crystal  symmetry  system  method  remark  result
ordered Hg0.5Zn0.5Se  I-42d  H interstitial (H_i)  r²SCAN+rVV10 with HSE06 band edges  -  E(+/0) - E_VBM 1.00 eV; E_CBM - E(+/0) 0.00 eV
β-BaZrF6  -  native F interstitial (F_i), in the growth that favours it most  r²SCAN with HSE06 band edges  -  formation energy ΔE_f with the Fermi level at the center of the bandgap -0.28 eV
(10-1)-oriented K4Mo2O6S2·3H2O surface  C2/c  outermost layer half a plane of O, subsurface half a plane of H, half a plane of O, O, H, half a plane of H, MoO, H, half a plane of O and K, from the bulk band edges  HSE06  -  valence band maximum below the vacuum level 7.9 eV
AlN  -  Sc–N defect pair (Sc_Al–N_i)  HSE06  -  magnetic moment (q = +2) 1 μ_B; magnetic moment (q = +1) 2 μ_B; magnetic moment (q = 0) 1 μ_B; magnetic moment (q = -1) 0 μ_B; magnetic moment (q = -3) 0 μ_B
Sr3Zn3Al  C2/m  (001) surface, ending in SrZn over SrZn and Sr  r2SCAN  -  mean in-plane tensile surface stress 0.2 N/m
(110)-oriented C24H22Na2O12P4 surface  P-1  outermost layer H (out of H3C2PO), subsurface 2 O, HO, half a plane of H, half a plane of H, HC, P, H2C2PO (out of H3C2PO) and C  r²SCAN+rVV10  -  outward shift δz of outer H atoms with respect to mid-slab -0.03 Å
2H-MoSe2  P6_3/mmc  -  r²SCAN+rVV10 with HSE06 band edges  -  p-type pinning level above the valence band edge -1.53 eV; E_C − E_F at the n-type dopability limit -1.02 eV
(10-10)-oriented Fe5Si surface  P-3m1  outermost layer 2 Fe, subsurface FeSi  r2SCAN  -  mean in-plane tensile surface stress 2.1 N/m
SrSeO3  P2_1/m  Na-for-Sr substitution (NaSr)  r²SCAN with HSE06 band edges  further charges may be stable  emission FWHM at 300 K for electron capture in charge state 0 0.74 eV
MgCdTe2  Pmc21  (010) surface, ending in MgTe over CdTe, from the bulk band edges  HSE06  -  electron affinity (EA) 3.6 eV
(100)-oriented BaAuScTe3 surface  P2_1/m  outermost layer Au, subsurface Te  r²SCAN+rVV10  -  surface energy 0.6 J/m2
Y4Si3  I-43d  (110) surface, ending in Si over YSi  r2SCAN  -  E_vac − E_F 4.1 eV
TlTaOBr4  C2  -  r²SCAN+rVV10  -  cell volume per atom 27 Å³ per atom
LaVOSe2  C2/m  -  r2SCAN  -  ΔH_f -2.2 eV atom⁻¹
(-111)-oriented Cs4MnAs2S8 surface  P-1  outermost layer S, subsurface 2 Cs  r²SCAN+rVV10  -  unoccupied surface-state position below the conduction band edge 0.14 eV; mean in-plane tensile surface stress 0.2 N/m
(021)-oriented CsLuCdTe3 surface  Cmcm  outermost layer half a plane of Lu, subsurface Te  r²SCAN+rVV10  -  theoretical surface band gap 1.64 eV
(101)-oriented PrCuAl3 surface  I4mm  outermost layer half a plane of Pr, subsurface Al and Cu and, on the other side, outermost layer half a plane of Pr, subsurface Al and Al  r2SCAN  -  mean surface energy γ 1.55 J/m2; half the trace of the mean surface stress tensor (tensile positive) 0.9 N/m
GaSe2  P1  Br-for-Se substitution (BrSe), site 1a at 0.5 0.89 0.24  r²SCAN+rVV10 with HSE06 band edges  -  0–0 transition energy for electron capture starting from charge state 0 0.86 eV; E_rel (e⁻ capture at q = 0) 0.98 eV; ⟨ħω⟩ (e⁻ capture, initial q = 0) 9 meV; lower-bound estimate of the Huang–Rhys parameter S for electron trapping in charge state 0 105.0; classical activation energy for non-radiative electron capture by a centre of charge 0 0.00 eV
Sr2TaMoO6  I4/m  (001) surface, ending in TaMoO4 over Sr2O2, from the bulk band edges  HSE06  -  valence band maximum below the vacuum level 3.7 eV
AgMg2AlTe4  I-42m  Al vacancy defect (VAl)  HSE06  -  E(0/2-) - E_VBM 1.31 eV; E_CBM - E(0/2-) 1.36 eV; E(2-/3-) - E_VBM 1.75 eV; E_CBM - E(2-/3-) 0.93 eV
(100)-oriented Mn2NbAl surface  Fm-3m  outermost layer 2 Mn, subsurface NbAl  r2SCAN  -  E_vac − E_F 3.7 eV
Cd4BeSe5  I-4  Li-for-Be substitution (LiBe)  r²SCAN+rVV10 with HSE06 band edges  -  E(0/-) - E_VBM 0.09 eV; E_CBM - E(0/-) 1.88 eV
RbBaScSi3O9  P2_1/c  K-for-Ba substitution (KBa)  HSE06  further charges may be stable  E(0/-) - E_VBM 0.63 eV; E_CBM - E(0/-) 5.87 eV
cubic Sc2O3  Ia-3  Al on Sc's site next to interstitial H  HSE06  Al_Sc–H_i(-1) is lower with its parts further apart  E(+/-) - E_VBM 3.96 eV; E_CBM - E(+/-) 1.74 eV
ordered Si0.5Ge0.5  -  F hopping between interstitial positions, ordered zinc-blende, q=-1  RPA+ on HSE06's orbitals  not checked against measurements  3D migration barrier 0.94 eV
(20-1)-oriented Ca2CuF8 surface  C2/m  outermost layer F, subsurface F and Ca, from the bulk band edges  HSE06  The electron affinity lies outside the usual range, so it may be wrong  electron affinity (EA) 8.9 eV
Be2Ge2As3P  C2  Be vacancy  r²SCAN with HSE06 band edges  -  number of unpaired electrons in the +2 charge state 0.00; number of unpaired electrons in the +1 charge state 1; number of unpaired electrons in the 0 charge state 0.00; number of unpaired electrons in the -1 charge state 1; number of unpaired electrons in the -2 charge state 0.00
CuInSiS4  I-4  P-for-Si substitution (PSi)  r²SCAN with HSE06 band edges  further charges may be stable  E(+/-) - E_VBM 2.15 eV; E_CBM - E(+/-) 0.57 eV
Li5TaO5  C2/m  C-for-O substitution (CO), site 2d at 0 0.5 0.5  r²SCAN with HSE06 band edges  further charges may be stable  E(4+/2+) - E_VBM 2.24 eV; E_CBM - E(4+/2+) 3.13 eV; E(2+/+) - E_VBM 2.43 eV; E_CBM - E(2+/+) 2.94 eV; E(+/-) - E_VBM 2.96 eV; E_CBM - E(+/-) 2.41 eV
AgIn(Te0.375S0.625)2  I-42d  chemically disordered alloy  HSE06  -  theoretical E_g 1.1 eV
Sc5Ge2Te2  Cmce  -  r2SCAN  -  magnetic moment 0.2 μ_B/atom
CaLaFeSbO6  P1  (1-11) surface, ending in half a plane of O over FeSb, from the bulk band edges  r²SCAN+U  -  electron affinity (EA) 2.3 eV